DFT results

* amorphous HfO₂ surface bearing 6.7 OH groups per nm², butylsilane adsorbed, 1.19 nm² cell: optB88-vdW//r2SCAN+rVV10 (remark: not checked against measurements; one patch of a glass that a learned potential made) ΔE_ads for the molecularly adsorbed state (negative = stable) -0.96 eV
* amorphous SiO₂ surface bearing 4.1 OH groups per nm², tris(tert-butoxy)(hydroxy)silane adsorbed on a full inhibitor layer of (dimethylamino)trimethylsilane (bound by SiMe3(NMe2) + H* → SiC3H9* + C2H7N; 2.8 per nm²), 1.45 nm² cell: HSE06-D3(BJ)//r2SCAN+rVV10 (remark: not checked against measurements; one patch of a glass that a learned potential made; the slab has a lower form) ΔE_ads for the molecularly adsorbed state (negative = stable) -0.80 eV
* bare Ru(0001), Co(CO)3(NO) adsorbed, 1.01 nm² cell: rev-vdW-DF2//r2SCAN+rVV10 (remark: this method missed its lab check on desorption) ΔE_ads for the molecularly adsorbed state (negative = stable) -3.54 eV
* bare TiN(100), MoCl5 adsorbed on a full inhibitor layer of benzoic acid (bound by PhCOOH → C7H5O2* + ½ H2; 5.6 per nm²), less one molecule per cell,, 1.78 nm² cell: optB88-vdW//r2SCAN+rVV10 (remark: not checked against measurements; the adsorbed precursor is ionized, so this holds only at about one per cell) ΔE_ads for the molecularly adsorbed state (negative = stable) -1.85 eV
* (2×1)-O/W(110) with 1/2 ML of O at 3-fold sites, bis(ethylcyclopentadienyl)ruthenium adsorbed on a full inhibitor layer of (dimethylamino)trimethylsilane (bound by SiMe3(NMe2) → SiC3H9* + C2H6N*; 1.2 per nm²), 1.70 nm² cell: r2SCAN+rVV10 (remark: not checked against measurements) ΔE_ads for the molecularly adsorbed state (negative = stable) -1.09 eV
* bare (111) face of copper, pentakis(dimethylamido)tantalum adsorbed on a full inhibitor layer of aniline (bound by aniline → C6H6N* + ½ H2; 5.4 per nm²), less one molecule per cell,, 1.48 nm² cell: rev-vdW-DF2//r2SCAN+rVV10 (remark: not checked against measurements) ΔE_ads for the molecularly adsorbed state (negative = stable) -0.58 eV